Computed values

Y2VPO8 (space group I-4m2, No. 119) / HSE (remark: doubtful: it includes the strain energy of another functional's geometry) / excess enthalpy over a mechanical mixture of I41/amd YVO4 and I41/amd YPO4 6.085 meV per atom